First-principles data

1. Fm-3m Cu(100) on Fm-3m SrPo(100): r²SCAN+rVV10 minimum interfacial distance 3.06 angstrom, interface dipole Δ 1.70 eV
2. HfS2/SnSb2Te4 bilayer: r²SCAN+rVV10 (remark: unreliable, as it has next to no gap) binding energy E_b 14.2 meV Å⁻², vdW gap width 3.46 angstrom, interface dipole Δ 0.244 eV
3. Pb contact to BeTe(001): r2SCAN meta-GGA interface energy 0.399 J m⁻²
4. GaS(0001) [P63/mmc] with an Au(111) [Fm-3m] overlayer: r²SCAN+rVV10 (remark: this method failed a lab check: work of separation) work of separation (WoS) 0.481 J m⁻²
5. P63/mmc Pm(0001) on Pn-3m SiC2N4(111): r²SCAN+rVV10 with HSE06 band edges (remark: this method failed a lab check: a barrier's change between two metals on one substrate; 4f levels left out) electron injection barrier 2.11 eV, hole injection barrier 3.46 eV
6. YAs contact to GaAs(001): r2SCAN meta-GGA interface energy 0.901 J m⁻²
7. SnTe(100) [Fm-3m] with a ZrGeO4(001) [I41/a] overlayer: r²SCAN+rVV10 work of separation (WoS) 0.374 J m⁻², minimum interfacial distance 2.29 angstrom, interface dipole Δ -0.121 eV
8. Fm-3m Au(111) on P6/mmm LaGa2(0001): r²SCAN+rVV10 work of separation (WoS) 2.78 J m⁻², minimum interfacial distance 2.93 angstrom, contact potential difference V_CPD 1.80 eV
9. tetragonal yttrium pyrogermanate: r2SCAN meta-GGA elastic shear modulus 61 GPa, elastic modulus (E) 161 GPa
10. Pm-3m MgAu(110) on R-3c InF3(0001): r²SCAN+rVV10 (remark: this method failed a lab check: work of separation) work of separation (WoS) 1.65 J m⁻²
11. YSi2(001) [I41/amd] with an In(101) [I4/mmm] overlayer: r²SCAN+rVV10 work of separation (WoS) 1.27 J m⁻², minimum interfacial distance 2.72 angstrom, contact potential difference V_CPD -0.561 eV
12. SrCl2(111) [Fm-3m] with a Nb4AlC3(0001) [P63/mmc] overlayer: r²SCAN+rVV10 (remark: this method failed a lab check: work of separation) work of separation (WoS) 0.961 J m⁻²
13. Cu(111) on KCl(001) (rock salt structure): r²SCAN+rVV10 with HSE06 band edges electron injection barrier 2.83 eV
14. ThO2(110) [Fm-3m] with a SiGe(110) [F-43m] overlayer: r²SCAN+rVV10 work of separation (WoS) 1.78 J m⁻², minimum interfacial distance 1.73 angstrom, interface dipole Δ 3.53 eV
15. NdAlO3(0001) [R-3c]/Al2O3(01-12) [R-3c] heterostructure: r²SCAN+rVV10 with HSE06 band edges (remark: 4f levels left out) VBO (NdAlO3 − Al2O3) -0.850 eV, CBO (NdAlO3 − Al2O3) -3.37 eV
16. film of Y0.7P0.3O1.8 on 4H-SiC: r²SCAN with hybrid band edges (remark: a learned potential made the glass) valence-band offset ΔE_v (barrier for holes from 4H-SiC into Y0.7P0.3O1.8) 2.29 eV
17. Cu2ZnSiS4(010) [Pmn21]/PbZrO3(011) [Pbam] heterostructure: r²SCAN+rVV10 with HSE06 band edges VBO (Cu2ZnSiS4 − PbZrO3) 1.29 eV, CBO (Cu2ZnSiS4 − PbZrO3) 0.456 eV
18. Pnma TiSi(001) on Fm-3m TaN(100), fit 2: r²SCAN+rVV10 work of separation (WoS) 2.77 J m⁻², minimum interfacial distance 2.09 angstrom, contact potential difference V_CPD 0.858 eV
19. P31c Si3N4(10-10) on Fm-3m AgCl(110): r²SCAN+rVV10 with HSE06 band edges VBO (Si3N4 − AgCl) -0.520 eV, CBO (Si3N4 − AgCl) 3.26 eV
20. C2/c Cu6Sn5(110) on P63/mmc Ta4AlC3(0001): r²SCAN+rVV10 work of separation (WoS) 3.43 J m⁻², minimum interfacial distance 2.57 angstrom, contact potential difference V_CPD -0.593 eV
21. monolayer Bi2Te3 on TiSe2: r²SCAN+rVV10 unrelaxed work of adhesion 0.259 J m⁻², height of the monolayer above the substrate surface 3.42 angstrom, contact work function 5.51 eV, ΔE_vac on adding the sheet -0.243 eV
22. Bi2Te3(0001) [R-3m]/MoS2(0001) [P63/mmc] heterostructure: r²SCAN+rVV10 with HSE06 band edges VBO (Bi2Te3 − MoS2) 0.351 eV, CBO (Bi2Te3 − MoS2) -0.833 eV
23. Ga2(HPO3)3 [P63/m]: r2SCAN meta-GGA bulk modulus 35 GPa
24. Dy3Pd2Hg3 [P-62m]: r2SCAN meta-GGA density ρ 12.03 g cm⁻³, formation energy with respect to competing phases -17 meV per atom, total density of states (TDOS) at E_F 0.49 per eV per atom
25. CuCdGaS3(110) surface [C2221, #20]: r2SCAN meta-GGA surface energy 0.5 J m⁻²
26. Ag(111) deposited on MoC(10−10): r²SCAN+rVV10 interfacial cleavage energy 2.34 J m⁻², work of adhesion (capped at twice the metal surface energy) 2.34 J m⁻², wetting angle θ 27.2 deg, interfacial spacing d 2.03 angstrom
27. In3AsP2 [Cc]: an estimate of the branch point (r²SCAN+rVV10) branch-point energy relative to the valence band maximum 0.47 eV
28. ZnTe(110) [F-43m]/Tl2O(0001) [R-3m] heterostructure: r²SCAN+rVV10 with HSE06 band edges VBO (ZnTe − Tl2O) -0.272 eV, CBO (ZnTe − Tl2O) 0.799 eV
29. PtO2(100) [Pnnm] with a TaRu(101) [P4/mmm] overlayer: r²SCAN+rVV10 (remark: this method failed a lab check: work of separation) work of separation (WoS) 5.18 J m⁻²
30. SrPd2P2 [I4/mmm, #139]: r²SCAN+rVV10 density ρ 6.91 g cm⁻³, formation energy with respect to competing phases -6 meV per atom, cohesive energy per atom 4.51 eV per atom, total density of states (TDOS) at E_F 0.35 per eV per atom
31. F-43m ZnTe(110) on P42/mnm TiO2(110): r²SCAN+rVV10 with HSE06 band edges VBO (ZnTe − TiO2) 2.89 eV, CBO (ZnTe − TiO2) 1.55 eV
32. PbI2(0001) [P63mc] [4H polytype]/BeO(10-10) [P63mc] heterostructure: r²SCAN+rVV10 with HSE06 band edges VBO (PbI2 − BeO) 1.97 eV, CBO (PbI2 − BeO) -5.43 eV